{"formula": "tetragonal ordered Hf0.8Ti0.2N (110)", "sg": "I4/m, No. 87", "case": "19.9 Å thin film", "xc": "PBEsol", "WF [eV]": 2.79}
{"formula": "trigonal Sc3NiAu2 (10-10)", "sg": "P-3m1, No. 164", "case": "4.0 Å thin film", "xc": "HSEsol", "remark": "doubtful: it includes the strain energy of another functional's geometry", "γ_surf [J m⁻²]": 1.44}
{"formula": "tetragonal La4Sb3Bi", "sg": "I4/mmm, No. 139", "case": "Si_Sb center (site 2 of 2), 1/12 substitution", "xc": "MACE-MPA-0 (machine-learned potential)", "substitution energy [eV]": 1.95}
{"formula": "antifluorite Mg2C", "case": "Cl_C center, 1/16 substitution", "xc": "AM05", "remark": "doubtful: it includes the strain energy of another functional's geometry", "substitution energy [eV]": 0.85}